We ran strained cells' levels (r2SCAN, without spin-orbit coupling) on Ba2PtTe (space group Fm-3m) (temperature: 600, bands: hse06, carriers: electrons, doping: 19) and found that its deformation potential constant E1 for electrons is 3.0 eV.
We ran strained cells' levels (r2SCAN, without spin-orbit coupling) on Rb2CuScCl6 (space group Fm-3m) (temperature: 300, bands: hse06, carriers: electrons, doping: 19) and found that its deformation potential constant E1 for electrons is 1.8 eV.
When BaAc3Co3NiC8 (space group No. 76) (temperature: 600, bands: hse06, carriers: electrons, doping: 19) is calculated with strained cells' levels (r2SCAN, without spin-orbit coupling), the deformation potential constant E1 for electrons is 0.8 eV.
When Ba2GeAs2P2 (space group No. 24) (temperature: 600, bands: hse06, carriers: electrons, doping: 19) is calculated with strained cells' levels (r2SCAN, without spin-orbit coupling), the deformation potential constant E1 for electrons is 2.0 eV.
We ran strained cells' levels (r2SCAN, without spin-orbit coupling) on GaGeSbO6 (space group P42nm) (temperature: 300, bands: hse06, carriers: electrons, doping: 19) and found that its deformation potential constant E1 for electrons is 11.6 eV.
We ran strained cells' levels (r2SCAN, without spin-orbit coupling) on ZnSb2 (space group No. 92) (temperature: 600, bands: hse06, carriers: electrons, doping: 19) and found that its deformation potential constant E1 for electrons is 1.6 eV.
When CuBeGaSe3 (space group No. 8) is calculated with strained cells' levels (r2SCAN, without spin-orbit coupling), the deformation potential constant E1 for electrons is 6.1 eV.
When Bi2OSe2 (space group No. 129) (temperature: 600, bands: hse06, carriers: electrons, doping: 19) is calculated with strained cells' levels (r2SCAN, without spin-orbit coupling), the deformation potential constant E1 for electrons is 5.3 eV.